| Formula | Space group | System | Functional | Density of states within about 0.4 eV of the Fermi level [states/eV per atom] |
|---|---|---|---|---|
| LaPtNi3Pd | Imma | - | PBEsol | 1.041 |
| MoPt12 | Im-3 | - | PBEsol+SOC | 1.084 |
| Hg₆S₂SeTe₃ | C2/m | - | r2SCAN | 0.460 |
| Ge₄Ni₄Zr₃ | Immm | under +1.5% shear between [100] and [010] | SCAN+rVV10 | 0.402 |